Calculated properties

r2SCAN meta-GGA run on CdZnSeS (P3m1) (remark: signs depend on the cell's orientation) finished: piezoelectric strain coefficient (d15) = 7.4 pC/N, piezoelectric strain coefficient (d22) = 3.5 pC/N, piezoelectric strain coefficient (d31) = 2.4 pC/N, piezoelectric strain coefficient (d33) = -3.9 pC/N
r2SCAN meta-GGA run on KLiN2H4S2O6 (P2_1) (remark: signs depend on the cell's orientation) finished: piezoelectric strain coefficient (d14) = 3.2 pC/N, piezoelectric strain coefficient (d16) = -1.6 pC/N, piezoelectric strain coefficient (d21) = -2.1 pC/N, piezoelectric strain coefficient (d22) = -5.3 pC/N, piezoelectric strain coefficient (d23) = 5.8 pC/N, piezoelectric strain coefficient (d25) = 2.6 pC/N
r²SCAN+rVV10 and r²SCAN run on TeSe2 (P2_1) (remark: signs depend on the cell's orientation) finished: piezoelectric strain coefficient (d14) = 15.8 pC/N, piezoelectric strain coefficient (d16) = 11.8 pC/N, piezoelectric strain coefficient (d21) = 10.8 pC/N, piezoelectric strain coefficient (d22) = 109 pC/N, piezoelectric strain coefficient (d23) = -71.2 pC/N, piezoelectric strain coefficient (d25) = -25.9 pC/N
r²SCAN+U and HSE06 run on FeV3O8 (Cm) (remark: signs depend on the cell's orientation) finished: piezoelectric strain coefficient (d31) = -1.3 pC/N, piezoelectric strain coefficient (d32) = 0.3 pC/N, piezoelectric strain coefficient (d33) = -5.0 pC/N, piezoelectric strain coefficient (d35) = 2.2 pC/N